Task: estimate the HSE06 result for BiPSe3 (P21/m) (on the lattice of BiAsSe3).
Answer: computed electronic band gap 0.82 eV

Q: What does TPSSh give for Al7P4Sb3 (No. 146) ((11-20) biaxial strain, ε = -3%)?
A: The computed electronic band gap is 1.39 eV.

Task: estimate the HSE12 result for LaPdSb2 (P4/nmm).
Answer: computed electronic band gap 0.00 eV

Task: estimate the AM05 result for KTe3 (C2/m).
Answer: computed electronic band gap 0.00 eV